With r2SCAN+U, we obtain for NdCrO3 [Pnma] a ΔEf of -3.16 eV per atom. Calculations on GdScO2 [R-3m] with DFT (r2SCAN) yield a ΔEf of -3.10 eV per atom. Calculations on Ru2LaGeN [Cmcm] with DFT (r2SCAN) yield a ΔEf of -0.71 eV per atom. With DFT (r2SCAN), we obtain for cubic Laves phase Be2Ta (treated as non-magnetic) a ΔEf of -0.22 eV per atom.